DFT results

Formula & Symmetry & System & Method & Result \\
\hline
PbGeSSe & Pmn21 & - & GLLB-SC & conduction-band effective mass 0.18 mₑ \\
trigonal GaInSbAs & P3m1 & - & DFT (PBE) & E$_{f}$ -0.2 eV atom⁻¹ \\
monoclinic InSbSeTe$_{2}$ & C2/m & constrained to the BiSbSeTe$_{2}$ lattice & PBE+D3(BJ) & avg. NN distance r$_{NN}$ 2.954 Å; average distance from the In site to its 6 nearest neighbors 2.984 Å \\
trigonal Zn$_{2}$MgO$_{3}$ & P3m1 & -1.5% isotropic strain within the (0001) plane & vdW-DF-C09 & conduction-band effective mass 0.22 mₑ \\
tetragonal TiZrBa$_{2}$O$_{6}$ & P4/mmm & initial space group P4/mmm & rigid-ion Morse (force field) & volume 14 Å3/atom \\
WMoN2 & Cc & +1% biaxial strain in the (010) plane & DFT (r2SCAN) & volume 10 Å3/atom \\
trigonal Hg$_{2}$SSe & P3m1 & -2.4% isotropic strain within the (0001) plane & DFT (PBEsol) & strain energy E$_{s}$ 8.889 meV atom⁻¹; average in-plane stress (tensile positive) -2.032 GPa \\
orthorhombic Ca$_{2}$BaP$_{2}$ & Cmc2$_{1}$ & - & DFT (PBE) & volume 29 Å3/atom \\